RuCo3Ni3 (R3m, #160), (11-20) surface, 6.3 Å thick layer | GGA-PBEsol | total magnetic moment per atom 1.0 μB per atom
TiRhCuAl (F-43m, #216) | r²SCAN+D3(BJ) | density of states within about 0.4 eV of the Fermi energy 0.650 states/eV per atom